Task: estimate the r2SCAN meta-GGA result for C on B's site in cubic BAs (F-43m) (neutral, 1 unpaired electron) (remark: rough, as its electronic state depends on the k-points).
Answer: C off-site displacement Δr 0.00 Å

Task: estimate the r2SCAN meta-GGA result for the point defect C_Hf in monoclinic HfO2 (P21/c) (q = -4, off-site relaxation to a geometry resembling C_i + neighboring vacancy).
Answer: C off-site displacement Δr 2.28 Å

Q: What does r2SCAN meta-GGA give for the point defect C_Be in wurtzite BeO (q = -4, off-site relaxation to a geometry resembling C_i + neighboring vacancy)?
A: The C off-site displacement Δr is 1.72 Å.

Task: estimate the r2SCAN meta-GGA result for the point defect C_Al in B3 AlP (defect charge of +1).
Answer: C off-site displacement Δr 0.00 Å